Simulation summary

With PBEsol (partly with r2SCAN force constants) + T-matrix and Boltzmann transport, we obtain for Ti on Al's site in wurtzite AlN in P63mc (neutral, 1 unpaired electron, 1e20 defects/cm³, averaged over directions) (remark: the same calculation in r2SCAN missed its lab check; leaves out scattering by the defect's spin or reorientation; the force constants are rough; sensitive to a small gap between the defect's levels) a thermal conductivity (lattice part, 200 K) of 206 W m⁻¹ K⁻¹, a thermal conductivity (lattice part, 400 K) of 112 W m⁻¹ K⁻¹ and a thermal conductivity (lattice part, 600 K) of 78.8 W m⁻¹ K⁻¹.
Calculations on Zn on Be's site in wurtzite BeO in P63mc (charge -2, no free-carrier scattering, 1e20 defects/cm³, averaged over directions) with HSE06 (partly with r2SCAN force constants) + T-matrix and Boltzmann transport (remark: the same calculation in r2SCAN missed its lab check on dopants that give free carriers; the defect's scattering is probably a little low) yield a thermal conductivity (lattice part, 200 K) of 141 W m⁻¹ K⁻¹, a thermal conductivity (lattice part, 400 K) of 97.1 W m⁻¹ K⁻¹ and a thermal conductivity (lattice part, 600 K) of 77.0 W m⁻¹ K⁻¹.
Calculations on C_Ga in GaAs (charge state +1, free-carrier scattering neglected, defect concentration 1 × 10²⁰ cm⁻³) with r2SCAN + T-matrix and Boltzmann transport (remark: this method missed its lab check on dopants that give free carriers; the defect's scattering is probably a little low) yield a thermal conductivity (lattice part, 200 K) of 43.3 W m⁻¹ K⁻¹, a thermal conductivity (lattice part, 400 K) of 22.9 W m⁻¹ K⁻¹ and a thermal conductivity (lattice part, 600 K) of 15.5 W m⁻¹ K⁻¹.
Calculations on N_i in C in No. 227 (charge 0, 1 unpaired e⁻, defect conc. 1E20/cm³) with r2SCAN + T-matrix and Boltzmann transport (remark: this method missed its lab check; leaves out scattering by the defect's spin or reorientation) yield a thermal conductivity (lattice part, 200 K) of 1830 W m⁻¹ K⁻¹, a thermal conductivity (lattice part, 400 K) of 631 W m⁻¹ K⁻¹ and a thermal conductivity (lattice part, 600 K) of 488 W m⁻¹ K⁻¹.
With HSE06 (partly with r2SCAN force constants) + T-matrix and Boltzmann transport, we obtain for Sn on In's site in zinc-blende InP in F-43m (charge +1, no free-carrier scattering, 1e20 defects/cm³) (remark: the same calculation in r2SCAN missed its lab check on dopants that give free carriers; the defect's scattering is probably a little low) a thermal conductivity (lattice part, 200 K) of 95.1 W m⁻¹ K⁻¹, a thermal conductivity (lattice part, 400 K) of 41.9 W m⁻¹ K⁻¹ and a thermal conductivity (lattice part, 600 K) of 25.2 W m⁻¹ K⁻¹.
With HSE06 (partly with r2SCAN force constants) + T-matrix and Boltzmann transport, we obtain for P_B in zinc-blende BN (defect charge +1, spin moment 1 μB, 1×10²⁰ defects per cm³, phonon-electron scattering not included) (remark: the same calculation in r2SCAN missed its lab check on dopants that give free carriers; the defect's scattering is probably a little low; leaves out scattering by the defect's spin or reorientation) a thermal conductivity (lattice part, 200 K) of 997 W m⁻¹ K⁻¹, a thermal conductivity (lattice part, 400 K) of 384 W m⁻¹ K⁻¹ and a thermal conductivity (lattice part, 600 K) of 300 W m⁻¹ K⁻¹.
Calculations on P on Ge's site in zinc-blende GeSi in F-43m (ordered model, charge +1, no free-carrier scattering, 1e20 defects/cm³) with r2SCAN + T-matrix and Boltzmann transport (remark: this method missed its lab check on dopants that give free carriers; the real, disordered material conducts heat much less well) yield a thermal conductivity (lattice part, 200 K) of 131 W m⁻¹ K⁻¹, a thermal conductivity (lattice part, 400 K) of 70.2 W m⁻¹ K⁻¹ and a thermal conductivity (lattice part, 600 K) of 48.4 W m⁻¹ K⁻¹.
Calculations on Cl_O in alpha-Al2O3 in No. 167 (direction-averaged, q = +1, n_def = 1e20 cm⁻³, carrier-phonon scattering not included) with r2SCAN + T-matrix and Boltzmann transport (remark: this method missed its lab check on dopants that give free carriers; the defect's scattering is probably a little low) yield a thermal conductivity (lattice part, 200 K) of 60.5 W m⁻¹ K⁻¹, a thermal conductivity (lattice part, 400 K) of 24.2 W m⁻¹ K⁻¹ and a thermal conductivity (lattice part, 600 K) of 16.0 W m⁻¹ K⁻¹.
Calculations on Mg_Si in Si (charge state -2, free-carrier scattering neglected, defect concentration 1 × 10²⁰ cm⁻³) with PBEsol (partly with r2SCAN force constants) + T-matrix and Boltzmann transport (remark: the same calculation in r2SCAN missed its lab check on dopants that give free carriers) yield a thermal conductivity (lattice part, 200 K) of 103 W m⁻¹ K⁻¹, a thermal conductivity (lattice part, 400 K) of 53.8 W m⁻¹ K⁻¹ and a thermal conductivity (lattice part, 600 K) of 37.0 W m⁻¹ K⁻¹.
With HSE06 (partly with r2SCAN force constants) + T-matrix and Boltzmann transport, we obtain for interstitial Zn in 4H-SiC in P63mc (4H polytype, charge +2, no free-carrier scattering, 1e20 defects/cm³, averaged over directions) (remark: the same calculation in r2SCAN missed its lab check on dopants that give free carriers; the defect's scattering is probably a little low) a thermal conductivity (lattice part, 200 K) of 295 W m⁻¹ K⁻¹, a thermal conductivity (lattice part, 400 K) of 134 W m⁻¹ K⁻¹ and a thermal conductivity (lattice part, 600 K) of 92.5 W m⁻¹ K⁻¹.
With r2SCAN + T-matrix and Boltzmann transport, we obtain for P on Al's site in AlSb in F-43m (neutral, 1e20 defects/cm³) (remark: this method missed its lab check) a thermal conductivity (lattice part, 200 K) of 24.8 W m⁻¹ K⁻¹, a thermal conductivity (lattice part, 400 K) of 16.2 W m⁻¹ K⁻¹ and a thermal conductivity (lattice part, 600 K) of 12.0 W m⁻¹ K⁻¹.
Calculations on Er on In's site in ZnInGaO4 in R3m (ordered model, neutral, 1e20 defects/cm³, averaged over directions) with HSE06 (partly with r2SCAN force constants) + T-matrix and Boltzmann transport (remark: the same calculation in r2SCAN missed its lab check; the real, disordered material conducts heat much less well) yield a thermal conductivity (lattice part, 200 K) of 37.7 W m⁻¹ K⁻¹, a thermal conductivity (lattice part, 400 K) of 16.2 W m⁻¹ K⁻¹ and a thermal conductivity (lattice part, 600 K) of 10.4 W m⁻¹ K⁻¹.
With r2SCAN + T-matrix and Boltzmann transport, we obtain for Fe_Ga in β-Ga2O3 (octahedral Ga site, charge +2, 3 unpaired electrons, no free-carrier scattering, 1e20 defects/cm³, averaged over directions) (remark: this method missed its lab check on dopants that give free carriers; the defect's scattering is probably a little low; leaves out scattering by the defect's spin or reorientation; the change in the bonds probably reaches beyond the atoms calculated) a thermal conductivity (lattice part, 200 K) of 25.8 W m⁻¹ K⁻¹, a thermal conductivity (lattice part, 400 K) of 12.2 W m⁻¹ K⁻¹ and a thermal conductivity (lattice part, 600 K) of 8.09 W m⁻¹ K⁻¹.
Calculations on Zn_Al in zinc-blende AlP in No. 216 (charge state -1, free-carrier scattering neglected, defect concentration 1 × 10²⁰ cm⁻³) with r2SCAN + T-matrix and Boltzmann transport (remark: this method missed its lab check on dopants that give free carriers; the defect's scattering is probably a little low) yield a thermal conductivity (lattice part, 200 K) of 81.3 W m⁻¹ K⁻¹, a thermal conductivity (lattice part, 400 K) of 43.8 W m⁻¹ K⁻¹ and a thermal conductivity (lattice part, 600 K) of 30.5 W m⁻¹ K⁻¹.
Calculations on Pb_Ge in Ge (1 × 10²⁰ neutral defects per cubic centimeter) with r2SCAN + T-matrix and Boltzmann transport (remark: this method missed its lab check) yield a thermal conductivity (lattice part, 200 K) of 49.8 W m⁻¹ K⁻¹, a thermal conductivity (lattice part, 400 K) of 28.3 W m⁻¹ K⁻¹ and a thermal conductivity (lattice part, 600 K) of 19.9 W m⁻¹ K⁻¹.
Calculations on H_As in AlAs (q = +2, H relaxed off-site, no electron–phonon scattering, defect density 1e20 cm⁻³) with HSE06 (partly with r2SCAN force constants) + T-matrix and Boltzmann transport (remark: the same calculation in r2SCAN missed its lab check on dopants that give free carriers; the defect's scattering is probably a little low) yield a thermal conductivity (lattice part, 200 K) of 33.0 W m⁻¹ K⁻¹, a thermal conductivity (lattice part, 400 K) of 21.1 W m⁻¹ K⁻¹ and a thermal conductivity (lattice part, 600 K) of 16.3 W m⁻¹ K⁻¹.